{"compound": "wurtzite AlN", "space_group": "P63mc", "system": "Os on Al's site, charge +2, spin 1/2, about Cs symmetry, nucleus: N with 3 Al at 1.95 to 1.96 Å and 1 Os at 2.01 Å, 2.01 Å from the atom with the most spin", "method": "r2SCAN on HSE06 geometries", "remark": "in a test radical the isotropic part was over 25% off the all-electron value", "isotropic ¹⁴N hfcc [MHz]": 2.48, "¹⁴N anisotropic hyperfine constant b (A∥ = a + 2b) [MHz]": 3.65}
{"compound": "wurtzite GaN", "space_group": "P63mc", "system": "iron-germanium pair (Fe_Ga–Ge_Ga), charge +1, spin 5/2, about Cs symmetry, nucleus: N with 1 Ge at 1.88 Å, 2 Ga at 1.98 Å and 1 Fe at 2.01 Å, 2.01 Å from the atom with the most spin", "method": "PBEsol on HSE06 geometries", "isotropic ¹⁴N hfcc [MHz]": 4.27, "¹⁴N anisotropic hyperfine constant b (A∥ = a + 2b) [MHz]": 1.02, "quadrupolar coupling constant CQ for nitrogen-14 [MHz]": 1.34, "Voronoi spin population of the atom [electrons]": 0.165}
{"compound": "BN", "space_group": "F-43m", "system": "Fe on B's site, charge 0, spin 5/2, about Td symmetry, nucleus: N with 3 B at 1.53 Å and 1 Fe at 1.81 Å, 1.81 Å from the atom with the most spin, mean of 4 alike", "method": "r2SCAN on HSE06 geometries", "remark": "in a test radical the isotropic part was over 25% off the all-electron value", "isotropic ¹⁴N hfcc [MHz]": 2.90, "¹⁴N anisotropic hyperfine constant b (A∥ = a + 2b) [MHz]": 1.89}